| Compound | Space group | System | Functional | Mean distance to the nearest neighbour [Å] | Mean distance from the Pb site to its 6 nearest neighbours [Å] |
|---|---|---|---|---|---|
| Sr$_2$PbSnO$_6$ (strontium lead tin oxide) | Fm-3m, #225 | on the lattice of Sr2RuSnO6 | GGA-PBE | 2.167 | 2.062 |